First-principles data

r²SCAN gives the (001) surface of LaNbO4 in I41/a (8.8 Å film) an electron affinity of 2.73 eV.

PBE+D3(BJ) predicts that MoSeTe in Pmn21 has a ΔE_f of -0.40 eV atom⁻¹.

GGA-PBEsol predicts that the (010) surface plane of monoclinic In3GaAs4 in Cm, #8 (6.3 Å thick film) has a surface formation energy of 0.59 J m-2.

MACE-MPA-0 (machine-learned potential) gives a neutral nitrogen-site vacancy (site 3 of 3) in monoclinic Y2Sc3N5 in C2/m, #12 (30-atom host supercell, chemical potentials taken from the elemental phases) a formation energy E_f of 2.84 eV.